| Compound | System | Method | Remark | Reaction barrier measured from the adsorbed reactant [eV] |
|---|---|---|---|---|
| AlH(CH3)2Cl(a) → AlH(CH3)Cl(a) + CH3(a), RuAl(110), Al/Ru termination | - | rev-vdW-DF2 | this method missed its lab check; only an estimate, as no saddle converged; further bonds break past the saddle | 0.05 |
| the reaction Ir(cod)(Cp)* → Ir(Cp)* + cod* on Ir(211) | cod: 1,5-cyclooctadiene | RPBE//rev-vdW-DF2 | an adsorbate's ring lies on the surface, and has nearly left its metal; the barrier may be far too high, as the path may not begin at the reactant's lowest pose; only an estimate, as no saddle converged | 5.00 |
| dissociation step cyclo[CH(O)CHCHCHCHCH]_ads → C6H6_ads + O_ads on the Rh(100) slab | - | RPBE//rev-vdW-DF2 | - | 0.35 |
| the reaction Cu(dmap)2* → Cu(CH3N(CH3)CH2C(CH3)O)(dmap)* + H* on Al-terminated θ-CuAl2(001) | dmap: 1-dimethylamino-2-propoxide | optB88-vdW//rev-vdW-DF2 | the same calculation in rev-vdW-DF2 missed its lab check; a bond is so stretched that an adsorbate may be little more than its pieces; the barrier may be too low, as DFT didn't follow the whole path; the barrier may be far too high, as the path may not begin at the reactant's lowest pose | 1.43 |